First-principles data

At the r2SCAN+rVV10 level, an O atom (bonded to C, and to Si and Ti of the surface) of intact adsorbed CoCp(CO)2 on bare (001) surface of C54-TiSi2 (adsorbed at an areal density of 0.64/nm²) (remark: the thin slab distorts; the surface is metastable, as it has a lower form; at best metastable, as a reacted form is lower; a bond of the surface opens) shows a length of the O–C bond of 1.49 Å, a d(O–Si_surf) of 1.78 Å, a d(O–Ti_surf) of 2.16 Å and a vertical position with respect to the top non-H surface atom prior to adsorption of 1.3 Å.
According to r2SCAN+rVV10, an O atom (in C3H9OSi; bonded to C and Si; accepting an H bond from O) of the adsorbed product of the step O-SiMe3* + H2O2 → O-SiMe2(OMe)* + H2O (earlier: SiMe3(NMe2) binds at O-H and loses NMe2 as HNMe2) on silanol-terminated SiO2 (α-cristobalite, (101) face) with 4.9 single ≡Si–OH sites per nm² (adsorbed at an areal density of 0.61/nm²) (remark: the product may have lower forms) has a length of the O–C bond of 1.43 Å, a length of the O–Si bond of 1.66 Å, a hydrogen-bond distance to the H of the donor O–H group of 1.65 Å and a vertical position with respect to the top non-H surface atom prior to adsorption of 1.6 Å.
At the r2SCAN+rVV10 level, an O atom (bonded to C and Si, and to Hf of the surface; one of 2 alike) of intact adsorbed Si(OEt)4 on hydroxyl-covered monoclinic HfO2(-111) with OH densities of 2.3 nm⁻² (terminal) and 2.3 nm⁻² (bridging) (adsorbed at an areal density of 0.76/nm²) shows a length of the O–C bond of 1.44 Å, a length of the O–Si bond of 1.79 Å, a d(O–Hf_surf) of 2.21 Å and a vertical position with respect to the top non-H surface atom prior to adsorption of 0.4 Å.
According to r2SCAN+rVV10, an O atom (in CO; bonded to C) of reacted Mo(CO)6 (split into C5MoO5 (on Mo and O) and CO (on Mo)) on (110) surface of molybdenum with a 2×1 superstructure of oxygen in threefold hollows at half-monolayer coverage (adsorbed at an areal density of 0.89/nm²) (remark: other products may be lower) has a length of the O–C bond of 1.16 Å and a vertical position with respect to the top non-H surface atom prior to adsorption of 1.7 Å.
At the r2SCAN+rVV10 level, an O atom (bonded to C, and to Ru of the surface) of intact adsorbed CO2 on (2×2)-O_hcp/Ru(0001) at θ_O = 0.25 (adsorbed at an areal density of 0.99/nm²) shows a length of the O–C bond of 1.17 Å, a d(O–Ru_surf) of 2.40 Å and a vertical position with respect to the top non-H surface atom prior to adsorption of 1.2 Å.
At the r2SCAN+rVV10 level, an O atom (bonded to C, and to Si of the surface) of intact adsorbed acetic acid on adsorbate-free (100) surface of Si0.5Ge0.5 with p(2×2)-ordered tilted dimers (adsorbed at an areal density of 0.82/nm²) (remark: one random arrangement of the alloy) shows a length of the O–C bond of 1.26 Å, a d(O–Si_surf) of 1.81 Å and a vertical position with respect to the top non-H surface atom prior to adsorption of 0.9 Å.
At the r2SCAN+rVV10 level, an O atom (in C6H15O3Si; bonded to C and Si, and to Ru of the surface) of reacted Si(OEt)4 (split into C6H15O3Si (on Al and Ru) and C2H5O (on Al and Ru)) on clean (110) surface of RuAl (adsorbed at an areal density of 1.00/nm²) (remark: other products may be lower) shows a length of the O–C bond of 1.43 Å, a length of the O–Si bond of 1.70 Å, a d(O–Ru_surf) of 2.23 Å and a vertical position with respect to the top non-H surface atom prior to adsorption of 2.3 Å.
According to r2SCAN+rVV10, an O atom (in C5O5W; bonded to C; one of 5 alike) of reacted W(CO)6 (split into C5O5W (on Co and Si) and CO (on Co)) on bare CoSi2(111), ending in a Si-Co-Si trilayer (coverage 0.91 per nm²) (remark: other products may be lower) has a length of the O–C bond of 1.14 Å and a vertical position with respect to the top non-H surface atom prior to adsorption of 5.4 Å.
At the r2SCAN+rVV10 level, an O atom (in C6H15O3Si; bonded to C and Si) of reacted Si(OEt)4 (split into C6H15O3Si (on W) and C2H5O (on W)) on bare W(110) surface (adsorbed at an areal density of 0.88/nm²) (remark: other products may be lower) shows a length of the O–C bond of 1.43 Å, a length of the O–Si bond of 1.64 Å and a vertical position with respect to the top non-H surface atom prior to adsorption of 3.7 Å.
According to r2SCAN+rVV10, an O atom (in CHO2; bonded to C, and to Al of the surface; one of 2 alike) of reacted HCOOH (split into CHO2 (on Al) and H (on N)) on clean (10-10) surface of AlN (adsorbed at an areal density of 1.08/nm²) (remark: other products may be lower) has a length of the O–C bond of 1.25 Å, a d(O–Al_surf) of 1.87 Å and a vertical position with respect to the top non-H surface atom prior to adsorption of 1.8 Å.
According to r2SCAN+rVV10, an O atom (bonded to C, and to Si of the surface; accepting an H bond from O) of intact adsorbed acetylacetone (enol) on bare β-Si3N4 (0001) surface (adsorbed at an areal density of 0.67/nm²) (remark: the surface is metastable, as it has a lower form; at best metastable, as a reacted form is lower) has a length of the O–C bond of 1.52 Å, a d(O–Si_surf) of 1.70 Å, a hydrogen-bond distance to the H of the donor O–H group of 1.50 Å and a vertical position with respect to the top non-H surface atom prior to adsorption of 1.2 Å.
At the r2SCAN+rVV10 level, an O atom (in C3H9GeO3; bonded to C and Ge) of reacted Ge(OMe)4 (split into C3H9GeO3 (on Cu) and CH3O (on Cu)) on bare Cu(111) (coverage 1.14 per nm²) (remark: other products may be lower) shows a length of the O–C bond of 1.42 Å, a length of the O–Ge bond of 1.79 Å and a vertical position with respect to the top non-H surface atom prior to adsorption of 3.8 Å.
According to r2SCAN+rVV10, an O atom (bonded to C, and to Al of the surface; accepting an H bond from O) of intact adsorbed hexafluoroacetylacetone (enol) on clean α-Al2O3(0001) (adsorbed at an areal density of 0.73/nm²) (remark: at best metastable, as a reacted form is lower; a bond of the surface opens) has a length of the O–C bond of 1.39 Å, a d(O–Al_surf) of 1.81 Å, a hydrogen-bond distance to the H of the donor O–H group of 1.69 Å and a vertical position with respect to the top non-H surface atom prior to adsorption of 2.2 Å.
At the r2SCAN+rVV10 level, an O atom (in CH3O; bonded to C, and to Ga of the surface) of reacted MeOH (split into CH3O (on Ga) and H (on N)) on clean (10-10) surface of GaN (adsorbed at an areal density of 1.01/nm²) (remark: other products may be lower) shows a length of the O–C bond of 1.41 Å, a d(O–Ga_surf) of 1.80 Å and a vertical position with respect to the top non-H surface atom prior to adsorption of 1.9 Å.